- RhAg4 (I4/m), -1.2% uniaxial strain along [001]: r²SCAN+rVV10 average DOS within approximately ±0.2 eV of the Fermi level 0.424 states/eV per atom
- MoAl4 (R-3m): r²SCAN+SOC average DOS within approximately ±0.2 eV of the Fermi level 0.417 states/eV per atom
- AgAuIn2 (P-3m1): vdW-DF-cx average DOS within approximately ±0.2 eV of the Fermi level 0.413 states/eV per atom, mean carrier speed at the Fermi energy 10.27 10⁵ m/s
- Ti4CO (P2/m), in the unit cell of Zr4CO: DFT (r2SCAN) average DOS within approximately ±0.2 eV of the Fermi level 0.881 states/eV per atom
- Ba2TiNbO6 (Fm-3m): r²SCAN+D3(BJ)-ATM average DOS within approximately ±0.2 eV of the Fermi level 0.220 states/eV per atom
- HfVN2 (Pmmn), in the unit cell of HfTiN2: r²SCAN+SOC average DOS within approximately ±0.2 eV of the Fermi level 0.554 states/eV per atom
- Sc2Si3 (Imm2), in the unit cell of Y2Si3: HISS+SOC average DOS within approximately ±0.2 eV of the Fermi level 0.293 states/eV per atom
- La2Pt (I4/mcm), in the unit cell of La2Ni: r²SCAN+rVV10 average DOS within approximately ±0.2 eV of the Fermi level 0.987 states/eV per atom
- Zr2Ni2Sn (Cmmm), (010) plane strained biaxially by +1.5%: r²SCAN+SOC average DOS within approximately ±0.2 eV of the Fermi level 0.614 states/eV per atom, total energy per atom referenced to zero strain 5.571 meV per atom, mean biaxial stress (tension positive) 3.318 GPa
- Nb3C2 (R-3c), on the lattice of Zr3C2: hybrid DFT (HSE06) average DOS within approximately ±0.2 eV of the Fermi level 0.535 states/eV per atom
- FeCo2AlC (P4/mmm): DFT (LDA) average DOS within approximately ±0.2 eV of the Fermi level 0.957 states/eV per atom, spin polarization around the Fermi energy -15.53 %, largest local magnetic moment (spin contribution) 0.204 μB
- cubic Mn2RuSn (F-43m), (111) plane strained biaxially by -1%: HISS average DOS within approximately ±0.2 eV of the Fermi level 0.290 states/eV per atom, spin polarization around the Fermi energy 42.12 %, largest local magnetic moment (spin contribution) 4.290 μB
- Nb3W5 (Im-3m), in the unit cell of V3W5: DFT-PBEsol average DOS within approximately ±0.2 eV of the Fermi level 0.417 states/eV per atom
- HfZrTi2As2 (I4mm), at 5 GPa: DFT (r2SCAN) average DOS within approximately ±0.2 eV of the Fermi level 0.452 states/eV per atom
- Ti2VWN2 (P4mm), on the lattice of Ti2TaWN2: r²SCAN+SOC average DOS within approximately ±0.2 eV of the Fermi level 0.677 states/eV per atom
- Ti2NSb (R3m): r²SCAN+SOC average DOS within approximately ±0.2 eV of the Fermi level 0.486 states/eV per atom, mean carrier speed at the Fermi energy 4.561 10⁵ m/s
- CsCl-type CoSi (Pm-3m): DFT (LDA) average DOS within approximately ±0.2 eV of the Fermi level 1.005 states/eV per atom, mean carrier speed at the Fermi energy 2.578 10⁵ m/s, spin polarization around the Fermi energy -25.93 %, largest local magnetic moment (spin contribution) 0.188 μB
- Ti2Ni2Cu2InAl (P-4m2), on the lattice of Ti2Pt2Cu2InAl: r²SCAN+rVV10 average DOS within approximately ±0.2 eV of the Fermi level 0.542 states/eV per atom
- Ca4SnP (P4/mmm): hybrid DFT (HSE06) average DOS within approximately ±0.2 eV of the Fermi level 0.345 states/eV per atom
- Ru3Rh (Pmm2): DFT (LDA) average DOS within approximately ±0.2 eV of the Fermi level 0.848 states/eV per atom, mean carrier speed at the Fermi energy 5.299 10⁵ m/s
- Hf2RuZn (Fm-3m): r²SCAN+D3(BJ)+SOC average DOS within approximately ±0.2 eV of the Fermi level 0.492 states/eV per atom, mean carrier speed at the Fermi energy 3.898 10⁵ m/s
- AuAsTe4 (C2/m), at 3 GPa: optB88-vdW average DOS within approximately ±0.2 eV of the Fermi level 0.487 states/eV per atom
- Sc4PtAg3 (P4/mmm): DFT (r2SCAN) average DOS within approximately ±0.2 eV of the Fermi level 0.711 states/eV per atom
- Ti3Sn (Pmmn): mBEEF average DOS within approximately ±0.2 eV of the Fermi level 1.061 states/eV per atom